First-principles data

rhombohedral Sr4Pt5Ge3 [R3, #146] / r2SCAN meta-GGA / E_form: -0.88 eV/atom
triclinic KMn2O4 [P1, #1] / r2SCAN+U / E_form: -1.96 eV/atom
cubic NiSbSe [P213, #198] / DFT (PBE) / E_form: -0.29 eV/atom
hexagonal Gd3NiRh2Sn3 [P-62m, #189] / r2SCAN meta-GGA / E_form: -0.83 eV/atom